DFT results

O solute occupying an interstitial site at a Σ75 (3 -4 0)/(2 -11 10) asymmetric boundary in bcc W, θ = 52.2° (117 sites prescreened with a machine-learned potential, this one at rank 83 from the most stable, 0.66 solute atoms per square nanometre) was studied in DFT (r2SCAN) (remark: not checked against measurements), where its impurity segregation energy from the most stable site in the tungsten bulk (negative if the impurity is bound) equals -1.00 eV.